DFT results

Calculations on the (1 0 0) face of InPt₂Ca₂ (space group C2/c) (t_film = 14.5 Å) with HSE06 (remark: doubtful: it includes the strain energy of another functional's geometry) yield a surface energy of 1.05 J/m2.